- rhombohedral Ca7Si16O39 [R-3, rhombohedral]: an optimally tuned hybrid (PBE-based) calculated lowest direct band gap minus fundamental band gap from the optimally tuned hybrid 0.00 eV, tuned short-range exact-exchange mixing parameter 34.6 %, spread of the WF selected for tuning 0.95 Å²
- Rb2Si4O9 [P-1]: an optimally tuned hybrid (PBE-based, with a spin-orbit correction) calculated lowest direct band gap minus fundamental band gap from the optimally tuned hybrid 0.02 eV